At the HSE06 level, In3GaAl3N7 in R3m shows a computed smallest direct gap of 1.667 eV.
At the PET-OMAD-S (machine-learned potential) level, Pt4Al5Ge in #65 shows a volume of 15.1 Å³/atom.
According to PBEsol, AgAuSrO2 in #15 (remark: without LO-TO splitting) has a highest zone-center phonon of 557 cm-1.
At the r2SCAN level, La5Sc3Sb8 in #166 (on the lattice of La5Y3Sb8) shows a computed band gap of 0.00 eV.
At the PET-OMat-S (machine-learned potential) level, La2FeHgO6 in #148 shows a shear modulus (Hill average) of 14.81 GPa, a Young's modulus (Hill average) of 42.34 GPa, an elastic constant C11 of 154.2 GPa, an elastic constant C12 of 127.1 GPa, an elastic constant C13 of 52.47 GPa and an elastic constant C33 of 147.2 GPa.
According to mBEEF, InAl5P3Sb3 in #156 (+0.8% biaxial strain in the (0001) plane) has an energy relative to the unstrained cell of 1.343 meV/atom and a mean in-plane stress, positive in tension of 1.089 GPa.
According to DD-r²SCANH, SiCl3 in #148 (+0.75% shear strain between [1-100] and [11-20]) has a computed smallest direct gap of 8.726 eV.
At the RPA@r²SCAN level, cubic perovskite cesium magnesium fluoride (started as Pm-3m) shows a formation energy of -3.46 eV/atom.